{"formula": "Hf-Cu compound HfCu2", "sg": "P6/mmm, #191", "case": "Au dopant on a Cu site, substituted fraction x = 1/24", "xc": "optB88-vdW", "DOS near EF (about ±0.4 eV) [states/eV per atom]": 0.551}
{"formula": "AlNbCN", "sg": "P3m1, #156", "xc": "r2SCAN+rVV10", "DOS near EF (about ±0.4 eV) [states/eV per atom]": 0.157}